At the DFT-r2SCAN level, Ni7Pt4Fe5 (space group Pmmm, no. 47) shows a formation energy of -0.24 eV/atom.

At the DFT-r2SCAN level, the (11-20) face of GaCs3F6 (space group R-3, no. 148) (thickness t = 13.4 Å) shows an ionization energy of 7.10 eV.

According to PBEsol+DMFT, Co2Mn3Ge3 (space group P6_3/mcm, no. 193) has a largest lasting moment of a d shell in the paramagnet of 2.681 μB and a largest instantaneous moment of a d shell of 3.069 μB.

At the rVV10 level, AuNaI3 (space group C2/m, no. 12) (remark: doubtful: it includes the strain energy of another functional's geometry) shows a formation energy of -0.80 eV/atom.

According to r²SCAN+rVV10, the (10-10) face of Zn2Ni3Ti (space group P-3m1, no. 164) (thickness t = 7.1 Å) has a work function of 4.10 eV.

At the DFT-HSE06 level, V4KCs3N8 (space group P-4m2, no. 115) shows a theoretical band gap of 1.26 eV.

At the DFT-r2SCAN level, the (110) face of In3PdSc4 (space group P4/mmm, no. 123) (thickness t = 7.0 Å) shows a density of states within about 0.2 eV of the Fermi level of 0.834 states/eV per atom.

At the SevenNet-0 (machine-learned potential) level, Au5Cu4 (space group I4/mmm) shows a volume of 15.4 Å³/atom.

At the DFT-r2SCAN level, an Y_Sc center in ScMg7 (space group Fm-3m, no. 225) (substituted fraction x = 1/8) shows a substitution energy of 0.07 eV.

At the r²SCAN+D4 level, the (001) face of MgCaF4 (space group C2/c, no. 15) (thickness t = 7.8 Å) shows a theoretical smallest direct gap of 6.929 eV.

According to r²SCAN+rVV10+SOC, a Ru_Si center in Ni2ZrSi2 (space group I4/mmm, no. 139) (substituted fraction x = 1/10) has a substitution energy of 2.77 eV.

At the DFT-HSE06 level, La substituting for Ca in Ba3Ca (space group C2/m) (1 in 8) shows a density of states within about 0.4 eV of the Fermi level of 1.475 states/eV per atom.

At the DFT-PBEsol level, the (100) face of PtCo3 (space group I4/mmm, no. 139) (thickness t = 9.0 Å) shows a mean distance to the nearest neighbour of 2.480 Å, a distance between the film's outermost nuclei of 7.231 Å and a shortest distance between two atoms of 2.414 Å.

According to DFT-r2SCAN, Ca2AuCu (space group P4/mmm) has a density of states within about 0.4 eV of the Fermi level of 0.619 states/eV per atom.

According to DFT-PBEsol, SnGe5 (space group Pmm2) has a density of states within about 0.4 eV of the Fermi level of 0.068 states/eV per atom.

At the DFT-HSE06 level, a Va_C (q = 0) center (next to 6 Ta) in TaZrC2 (space group R-3m, no. 166) (relative to the pure elements, supercell of 32 atoms) (remark: doubtful: it includes the strain energy of another functional's geometry) shows a formation energy of 0.79 eV.

At the DFT-r2SCAN level, SnRh5 (space group Cmmm, no. 65) shows a formation energy of -0.16 eV/atom.

At the DFT-HSE06 level, the (110) face of AlFeMnW (space group F-43m, no. 216) (thickness t = 4.1 Å) (remark: doubtful) shows a work function of 4.83 eV.

According to DFT-HSE06, an Y_Hf center in Al5Cr2Hf (space group C2/m, no. 12) (substituted fraction x = 1/4) (remark: doubtful: the cells may be in different spin or electronic states, so their differences needn't come from the stated change) has a substitution energy of -10.85 eV.

According to DFT-PBEsol, Si substituting for Al in Ta2AlC MAX phase (space group P63/mmc) (1 in 8) (remark: doubtful) has a substitution energy of 0.14 eV.

According to SevenNet-l3i5 (machine-learned potential), InAg2Y3 (space group P4/mmm, no. 123) has a shear modulus (Hill average) of 19.56 GPa, a Young's modulus (Hill average) of 53.13 GPa, an elastic constant C11 of 79.90 GPa, an elastic constant C12 of 51.50 GPa, an elastic constant C13 of 55.71 GPa and an elastic constant C33 of 75.53 GPa.

At the DFT-r2SCAN level, a Mo_Y center in pyrochlore V2Y2O7 (substituted fraction x = 1/8) shows a substitution energy of 6.31 eV.

At the DFT-r2SCAN level, a (100) film of TiPt8 (about 8 Å thick) shows a density of states within about 0.2 eV of the Fermi level of 1.094 states/eV per atom.

According to HISS, the (100) face of GaIrSc (space group Pnma, no. 62) (thickness t = 9.5 Å) has a theoretical band gap of 0.00 eV.

At the DFT-HSE06 level, ScYLa2 (space group Cm, no. 8) shows a density of states within about 0.4 eV of the Fermi level of 1.114 states/eV per atom.

At the MACE-MPA-0+D3(BJ) (machine-learned potential) level, a Cu_Zn center in a sheet of ZnSnS2 (substituted fraction x = 1/8) shows a substitution energy of 0.96 eV.

At the r²SCAN+rVV10 level, Ba7Tl12Zn2S14 (space group P1) (far pair) shows an interaction energy of the pair (negative for attraction) of -0.499 eV.

At the MS2 level, a W_Sn center in fluorite-type Sn2Pt (substituted fraction x = 1/16) shows a density of states within about 0.4 eV of the Fermi level of 0.435 states/eV per atom.

At the DFT-HSE06 level, Zn5ScMg4 (space group P4/mmm, no. 123) (remark: doubtful: it includes the strain energy of another functional's geometry) shows a formation energy of -0.13 eV/atom.

In the lab, bulk Co3Si (phase not stated) shows a band gap of 0 eV (metallic, no gap). At the HSEsol level, the (100) surface of Co3Si (space group Pmmn) (4.0 Å film) shows a theoretical band gap of 0.00 eV.

According to mBEEF, the (001) face of AlW (space group Fd-3m, no. 227) (thickness t = 10.9 Å) has a theoretical band gap of 0.00 eV.

At the HISS level, the (001) surface of InCrO3 (space group Pnma) (5.2 Å film) (remark: not the ground state) shows an ionization energy of 7.14 eV.